Computed values

When CoNiO3 in R-3 ((0001) biaxial strain, ε = -1.5%) is calculated with GGA-PBEsol, the cell volume per atom is 8.5 Å3/atom.
We ran GGA-PBEsol on Zn2CdWO6 in Imm2 and found that its cell volume per atom is 14.9 Å3/atom.